Computed values

We ran MACE-MPA-0 (machine-learned potential) on Ba2ScTaO6 (P4/mmm) and found that its incompressibility is 147 GPa.

We ran MACE-MPA-0 (machine-learned potential) on Al3PtCu4 (P2/m) (remark: doubtful: it relaxed to a cell whose proportions differ from the given one's by over 8%) and found that its incompressibility is 135 GPa.

When CuGa2PSe2 (I-4m2) is calculated with PET-MAD-S 1.6 (machine-learned potential), the incompressibility is 68 GPa.

We ran PET-MAD-S 1.6 (machine-learned potential) on NaBaLaBr6 (P3) and found that its incompressibility is 31 GPa.